Simulation summary

* the gas-phase dissociative ionization e⁻ + BCl2(OPh) → BCl(OPh) + Cl⁺ + 2 e⁻: ωB97M-V//ωB97X-D3(BJ) (remark: not checked against measurements) minimum energy thermochemically required for the reaction at 0 K 18.23 eV